Calculations on TiSSe (P6$_{3}$mc, no. 186) with PBE+D3(BJ) (remark: doubtful) yield a N(E) within ~0.4 eV of E$_{F}$ of 0.362 states/eV per atom.
Calculations on Ru8CuAl7 (I4/mmm) with BLYP yield a N(E) within ~0.4 eV of E$_{F}$ of 0.836 states/eV per atom.
With r2SCAN meta-GGA, we obtain for Nb$_{4}$S$_{5}$Se$_{3}$ (P3m1, no. 156) (+2% biaxial strain in the (0001) plane) (remark: doubtful) a N(E) within ~0.4 eV of E$_{F}$ of 0.690 states/eV per atom.
With GGA-PBE, we obtain for HfW$_{3}$Se$_{8}$ (P1, no. 1) a N(E) within ~0.4 eV of E$_{F}$ of 0.518 states/eV per atom.